Simulation summary

Within r²SCAN, an added Be atom in a-Ta50Si20N30 (relaxed from the largest voids, site-averaged) (remark: a learned potential made the glass) is found to have a magnetic moment of Be at rest of 0 μB and a shortest interatomic distance from Be after relaxation of 1.79 angstrom.